DFT results

| Crystal | Symmetry | Case | Functional | Remark | Result | observed |
|---|---|---|---|---|---|---|
| MgBe2S3 | Cc | - | RS-DDH | - | calculated minimum direct band gap 4.780 eV | - |
| Al2CuAgO4 | P-6m2, #187 | - | PBEsol+U+D3 | - | electron band mass 0.67 m₀ | - |
| Al5Hf | Cmmm, #65 | - | r2SCAN-L | - | heat of formation -0.2 eV atom⁻¹ | - |
| NiPSe3 | C2/m, #12 | +2.4% biaxial strain in the (001) plane | HSE06 | not the ground state | calculated energy gap 1.6 eV | unstrained NiPSe3 (C2/m): optical gap = 1.2 eV |
| Zn6SSeTe4 | P3m1, #156 | - | PBEsol | - | ΘD (elastic) 240.0 K | - |
| CaSr3S4 | Cmmm, #65 | - | r2SCAN | - | lattice constant a 8.439 Å; b-axis lattice constant 11.93 Å; lattice parameter c 4.219 Å; mass per unit volume 3.371 g/cm^3; mean nearest-neighbour (NN) spacing 2.958 Å | - |
| MnPtBr6 | R-3 | - | r2SCAN+rVV10 | doubtful | mh* (harmonic average over directions) 2.281 m₀ | - |
| Al2CaSiGeO8 | P3, #143 | - | LDA | doubtful: it includes the strain energy of another functional's geometry | formation energy referenced to the P-3 phases of CaAl2Si2O8 and CaAl2Ge2O8 5.496 meV/atom | - |
| monoclinic NO2 | - | - | HSE06+D3 | - | lowest ω_opt(Γ) (< 0 if imaginary) 45.79 cm⁻¹ | - |
| CuAu-ordered CuInS2 | P-4m2 | +0.5% biaxial strain in the (001) plane | LDA | - | calculated minimum direct band gap 0.152 eV | unstrained CuInS2 (chalcopyrite, I-42d): band gap = 1.53 eV (300 K) |
| Al4GaIn3Sr2Ba2 | I4mm, #107 | - | PET-OMat-S (machine-learned potential) | - | heat of formation -0.3 eV atom⁻¹ | - |
| GaCoGe | F-43m, #216 | - | LDA | without LO-TO splitting | highest optical phonon frequency at Γ 234 cm⁻¹ | - |
| BiPb6Ca3Sb2 | C2/m, #12 | on the lattice of Ca3In6BiSb2 | PBEsol | without LO-TO splitting | highest optical phonon frequency at Γ 194 cm⁻¹ | - |
| Mo3Ti2Nb | Amm2, #38 | - | r2SCAN | - | resistivity ρ at 300 K 31 μΩ-cm | - |
| Sc2LiNaTe4 | I-4, #82 | on the lattice of NaLiGa2Te4 | HSE06 | - | calculated energy gap 2.6 eV | - |
| NiAuIn4 | P4/mmm | - | SevenNet-0 (machine-learned potential) | - | incompressibility 65 GPa | - |
| Cd4Mg2S3Se3 | P3m1, #156 | +2% biaxial strain in the (0001) plane, other dimensions held | HSE06 | - | calculated energy gap 2.0 eV | - |
| Ru2NbZr | Fm-3m, #225 | - | MACE-MPA-0 (machine-learned potential) | - | heat of formation -0.4 eV atom⁻¹ | - |
| CuCeOTe | P4/nmm, #129 | - | MACE-MPA-0 (machine-learned potential) | - | heat of formation -1.9 eV atom⁻¹ | - |
| AlIn4Sb5 | I-4m2, #119 | +2.25% shear strain between [110] and [001] | PBEsol | - | strain energy Es 1.436 meV/atom; shear stress τ 0.620 GPa | - |
| MgNiO2 | P4/mmm | - | r2SCAN | - | largest atomic spin magnetic moment 1.701 μ_B | - |
| HgSbAs | R3m, #160 | - | PBEsol | - | lattice constant a 3.881 Å; lattice parameter c 17.78 Å; mass per unit volume 8.537 g/cm^3; mean nearest-neighbour (NN) spacing 2.823 Å; average distance between Hg and its 6 nearest neighbours 3.133 Å | - |
| SnNi5 | R32, #155 | - | optB88-vdW | - | average DOS within approximately ±0.2 eV of the Fermi level 1.300 states/eV per atom | - |
| Sn4HgSeTe4 | I4mm, #107 | - | HSE06 | - | mean atomic volume 31 Å³ per atom | - |
| Zn3CdSe3Te | Cm, #8 | -3% uniaxial strain along [001] | HSE06 | - | maximum first-shell bond length around tellurium 2.733 Å; mean lateral strain ε_lat 0.894 % | - |
| Li6OTe2 | P-3m1 | - | PET-OMat-S (machine-learned potential) | - | single-crystal elastic constant C44 17.66 GPa; νH 0.296; longitudinal acoustic velocity (polycrystalline average) 3.860 km s⁻¹; polycrystalline shear wave velocity 2.079 km s⁻¹; ΘD (elastic) 271.2 K | - |
| MgO | - | -1% uniaxial strain along [001] | optPBE-vdW | - | strain energy Es 0.810 meV/atom; axial stress under uniaxial loading (tensile positive) -2.564 GPa | - |
| GaIn3Se3S | R3m, #160 | - | HSE06+D3(BJ) | - | calculated minimum direct band gap 1.249 eV | - |
| Ba2RuInO6 | Fm-3m | +0.5% biaxial strain in the (111) plane | HSE06 | not the ground state; without LO-TO splitting | highest optical phonon frequency at Γ 777 cm⁻¹ | - |
| Ru2W3Ta2 | R-3m, #166 | - | r2SCAN+SOC | - | average DOS within approximately ±0.2 eV of the Fermi level 0.760 states/eV per atom | - |
| RuB | P-6m2 | - | rev-vdW-DF2 | - | average DOS within approximately ±0.2 eV of the Fermi level 0.282 states/eV per atom; ⟨vF⟩ 6.518 10⁵ m/s | - |
| GaSnAgF6 | P3, #143 | +1.5% biaxial strain in the (0001) plane | PBEsol | - | strain energy Es 1.705 meV/atom; ⟨σ∥⟩ (tension positive) 1.270 GPa | - |